DFT results

Crystal, System, Method, Shortest adsorbate–surface Cl–Hf distance [Å], Shortest adsorbate–surface Ti–O distance [Å], d_min(H···Cl) for O-H···Cl hydrogen bonds donated by the surface [Å], Largest Ti-Cl bond length change upon adsorption [Å]
"TiCl4 adsorbed on hydroxylated m-HfO2(001), 7.6 bridging OH nm⁻²", "molecular adsorption, coverage 0.95 nm⁻²", r2SCAN+rVV10, 2.68, 1.90, 2.37, 0.241